Computed values

When diffusion of interstitial N in Ge (diamond-cubic, q = +1) is calculated with CCSD(T) embedded in RPA+ (remark: The final single points moved r2SCAN's barrier by -0.13 eV, so it depends on the k-points, or on which electronic state a run finds; HSE06's gap at that k-point is only 0.40 eV in one structure, and the RPA is unsure at small gaps; The program warned of gap_may_close; The region's orbitals weren't clearly set apart from the rest in both structures, so the two regions may not be alike), the migration barrier (in all three dimensions) is 0.72 eV.
When diffusion of interstitial O in CoSi₂ (Fm3̄m) (fluorite-type) is calculated with r2SCAN, the migration barrier (in all three dimensions) is 1.17 eV.
When diffusion of interstitial Be in AlN (wurtzite, q = +2) is calculated with CCSD(T) embedded in RPA+ (remark: The lowest form's or the saddle's largest moves, in the smaller cell and then in HSE06, add up to over 0.8 Å, so HSE06's value is less sure; this method missed its lab check), the migration barrier (within the (0 0 1) plane) is 0.94 eV.
When diffusion of interstitial Si in GaAs (zinc-blende, q = 0) is calculated with RPA+ on r²SCAN's orbitals, the migration barrier (in all three dimensions) is 0.84 eV.
We ran r2SCAN on diffusion of interstitial Ti in WSe₂ (P6₃/mmc) (bulk 2H, q = +2, unpaired electrons: 2) (remark: r2SCAN's barrier changed by -0.13 eV from the smaller supercell to the larger, so it may not be converged in the cell's size) and found that its migration barrier (within the (0 0 1) plane) is 1.01 eV.
When diffusion of interstitial B in HfSiO₄ (zircon-type, q = -1) is calculated with RPA+ on r²SCAN's orbitals (remark: this method missed its lab check), the migration barrier (along [0 1 0]) is 1.24 eV.
When diffusion of N-site C via N vacancies in Si₂N₂O (orthorhombic, q = 0) is calculated with r2SCAN (remark: this method missed its lab check), the migration barrier (along [0 0 1]) is 5.32 eV.
We ran r2SCAN on diffusion of interstitial B in BeO (wurtzite, q = -1) (remark: this method missed its lab check) and found that its migration barrier (within the (0 0 1) plane) is 0.82 eV.
When diffusion of interstitial Cu in GeO₂ (rutile, q = +1) is calculated with RPA+ on r²SCAN's orbitals (remark: this method missed its lab check), the migration barrier (along [0 0 1]) is 0.09 eV.
When V_Ru migration in FeSi-type RuSi (path: the easiest) is calculated with HSE06 on a learned potential's paths, the migration barrier is 3.01 eV.
We ran HSE06 on a learned potential's paths on diffusion of interstitial Zn in ordered ZnSe₀.₂₅S₀.₇₅ (P4̄3m) (ion charge: 2, path: the easiest) and found that its migration barrier is 0.56 eV.
We ran HSE06 on diffusion of interstitial C in TiSrO₃ (I4/mcm) (tetragonal, q = +4) and found that its migration barrier (in all three dimensions) is 2.17 eV.